Formula  System  Method  Remark  Energy cost of removal at the easiest site found, with any ligands abstracted from the surface [eV]
Si(100)-(2×1) slab, one OH plus one H per dimer, every OH on the same row side, after F substitution of 3.4 OH per square nanometre  removal of one surface atom as SiF4(g), 1.18 nm² surface cell  rev-vdW-DF2//r2SCAN+rVV10  not checked against measurements; an upper bound  4.79